Formula; Symmetry; System; Functional; Result; measured
orthorhombic SrMgSn2Se4; Cmmm, orthorhombic; -; WC; "optical reflectivity at a wavelength of 589 nm 50.45 %; index of refraction n for 589 nm light 3.484; k at 589 nm 2.832; index of refraction n for 193 nm light 1.462; k at 193 nm 1.987"; -
orthorhombic MnB4; Pnnm, orthorhombic; +0.75% axial strain in the [100] direction; r²SCAN; "optical reflectivity at a wavelength of 589 nm 39.70 %; index of refraction n for 589 nm light 3.831; k at 589 nm 1.440; index of refraction n for 193 nm light 2.096; k at 193 nm 1.929"; -
NiAu2; Cmcm; -; r²SCAN; "optical reflectivity at a wavelength of 589 nm 62.56 %; index of refraction n for 589 nm light 2.634; k at 589 nm 3.865; k at 193 nm 1.600"; -
tetragonal Na2MnSnS4; I-4, tetragonal; -; DD-PBE0; "optical reflectivity at a wavelength of 589 nm 16.24 %; index of refraction n for 589 nm light 2.350; k at 589 nm 0.000; index of refraction n for 193 nm light 2.218; k at 193 nm 0.982"; -
tetragonal Mn4CoAl5; P4/mmm, tetragonal; -; SCAN; "optical reflectivity at a wavelength of 589 nm 48.61 %; index of refraction n for 589 nm light 2.664; k at 589 nm 2.704; index of refraction n for 193 nm light 2.069; k at 193 nm 2.391"; -
tetragonal Pd12AuSn3; P4/mmm, tetragonal; -; GGA-PBEsol; "optical reflectivity at a wavelength of 589 nm 62.96 %; index of refraction n for 589 nm light 2.871; k at 589 nm 4.002; k at 193 nm 1.625"; -
tetragonal Cr4FeAl5; P4/mmm, tetragonal; -; GGA-PBEsol; "optical reflectivity at a wavelength of 589 nm 52.12 %; index of refraction n for 589 nm light 3.127; k at 589 nm 3.015; index of refraction n for 193 nm light 2.701; k at 193 nm 2.203"; -
stannite Cu2HgSnSe4; I-42m; +2% biaxial strain in the (001) plane, other dimensions held; GGA-PBEsol; "optical reflectivity at a wavelength of 589 nm 30.98 %; index of refraction n for 589 nm light 2.892; k at 589 nm 1.270; index of refraction n for 193 nm light 1.788; k at 193 nm 1.989"; -
hexagonal NbPd3Ge2; P63/mmc, hexagonal; cell parameters taken from NbNi3Ge2; GGA-PBEsol; "optical reflectivity at a wavelength of 589 nm 54.87 %; index of refraction n for 589 nm light 2.916; k at 589 nm 3.242; index of refraction n for 193 nm light 1.758; k at 193 nm 2.067"; -
tetragonal Pd5PbSb; P4/mmm, tetragonal; -; TM; "optical reflectivity at a wavelength of 589 nm 64.27 %; k at 589 nm 3.859; index of refraction n for 193 nm light 1.332; k at 193 nm 1.676"; -
hexagonal In2O3; P63mc, hexagonal; at a pressure of 12 GPa; r²SCAN; "optical reflectivity at a wavelength of 589 nm 17.57 %; index of refraction n for 589 nm light 2.321; k at 589 nm 0.484; index of refraction n for 193 nm light 2.005; k at 193 nm 0.813"; In2O3 (Ia-3) at ambient pressure: refractive index 1.95 (at 1250 nm)
chalcopyrite-type CuPN2; -; -0.8% axial strain in the [001] direction; HSE06+BSE; "optical reflectivity at a wavelength of 589 nm 17.22 %; index of refraction n for 589 nm light 2.419"; -